| formula | system | method | remark | Co 2p3/2 core-level binding energy relative to EF (calibrated against one experimental peak) [eV] |
|---|---|---|---|---|
| clean Co(0001) | surface Co atom (bonded to 9 Co, and to F of the adsorbate; 0.1 Å above the adsorbate-free surface's top heavy atom; one of 6 alike) beside intact adsorbed WF6, areal coverage of 1.19 per square nanometer | PBEsol ΔSCF on r2SCAN+rVV10 geometries | its lab check passed, but had no case like this; partly dissociated, with a bond stretched by over 18%; its calibration, in a metal, may not carry over; about the mean of a spin-split line | 778.19 |